Within PBE0-D3(BJ)//ωB97X-D3(BJ), electron attachment to an isolated TiCl₃(NH₂) molecule with dissociation into neutral TiCl₃ and the NH₂⁻ anion (remark: not checked against measurements) is found to have a minimum energy thermochemically required for the reaction at 0 K of 2.74 eV. Within B2GP-PLYP-D3(BJ)//ωB97X-D3(BJ), the gas-phase dissociative electron attachment e⁻ + GeMe3(OMe) → GeMe3⁻ + OCH3 (remark: not checked against measurements) is found to have a minimum energy thermochemically required for the reaction at 0 K of 2.89 eV. the VO + F⁺ + 2e⁻ channel in the electron ionization of gas-phase VOF was studied in CCSD(T)//ωB97X-D3(BJ) (remark: not checked against measurements; some of this molecule's thresholds have a large triples correction), where its minimum energy thermochemically required for the reaction at 0 K equals 23.07 eV. Within PBE0-D3(BJ)//ωB97X-D3(BJ), the gas-phase dissociative electron attachment e⁻ + GeFBr → GeF⁻ + Br (remark: not checked against measurements) is found to have a minimum energy thermochemically required for the reaction at 0 K of 2.59 eV. Within B2GP-PLYP-D3(BJ)//ωB97X-D3(BJ), the ReH₂ + H⁺ + 2e⁻ channel in the electron ionization of gas-phase ReH₃ (remark: not checked against measurements; a ground state's spin is unsure) is found to have a minimum energy thermochemically required for the reaction at 0 K of 16.18 eV. Within ωB97M-V//ωB97X-D3(BJ), the SiHCl₂⁺ + SiCl₃ + 2e⁻ fragmentation channel of gas-phase Si₂HCl₅ under electron impact (parent molecule: pentachlorodisilane) (remark: not checked against measurements) is found to have a minimum energy thermochemically required for the reaction at 0 K of 11.00 eV. the gas-phase dissociative ionization e⁻ + PtCp(OH) → PtCp⁺ + OH + 2 e⁻ was studied in B2GP-PLYP-D3(BJ)//ωB97X-D3(BJ) (remark: not checked against measurements; a ground state's spin is unsure), where its minimum energy thermochemically required for the reaction at 0 K equals 10.87 eV. e + ZrF₃Cl → Cl + ZrF₃+ + 2e (dissociative ionization, gas phase) was studied in PBE0-D3(BJ)//ωB97X-D3(BJ) (remark: not checked against measurements), where its minimum energy thermochemically required for the reaction at 0 K equals 12.96 eV.